Calculated properties

Calculations on CsK2IrO2 in Pnnm with r2SCAN+rVV10 shifted to the HSE06 gap yield a refractive index along the a axis at 589 nm of 2.14, an index of refraction along b at a wavelength of 589 nm of 2.09 and a refractive index at 589 nm for light polarized along c of 2.15.

With DFT-r2SCAN, we obtain for orthorhombic Ca3Ga3Si2 in Cmcm, orthorhombic a CIELAB lightness L* of 73, an a* of 1, a colour coordinate b* of -3 and a CIELAB chroma of 3.

With r2SCAN+U, we obtain for PbCdNiO4 in Imma a Neel temperature of 15 K, a TMF of 21 K, a Curie-Weiss temperature θCW of -21 K, a magnon band width of 9.8 meV, a spin-wave velocity along the fastest direction of 3.7 km/s and a slowest spin-wave velocity vsw of 1.6 km/s.

Calculations on tetragonal Cu2La4N in I4/mmm, tetragonal with DFT-r2SCAN yield a (ρλ)_max (worst transport axis) of 47.4 ×10⁻¹⁶ Ω m².

With DFT-HSE06, we obtain for hexagonal magnesium sulfide in P63/m, hexagonal a calculated direct gap Eg^dir of 4.69 eV and a calculated SOC-corrected band gap of 4.67 eV.

With DFT-r2SCAN, we obtain for hexagonal BaH9Mn in P63/mmc, hexagonal an E_above_hull of 25 meV/atom, a cohesive energy of the solid of 2.59 eV/atom and a ρ of 3.27 g/cc.

With r2SCAN+rVV10, we obtain for rhombohedral CuPtSr2 in R3m, rhombohedral an interband contribution to ε2 at 3 eV of 6.9 and an interband contribution to ε2 at 5 eV of 3.2.

Calculations on tetragonal Mg2Pd9Pt in P4/mmm, tetragonal with DFT-r2SCAN yield a total DOS at the Fermi energy calculated with SOC of 1.16 per eV per atom.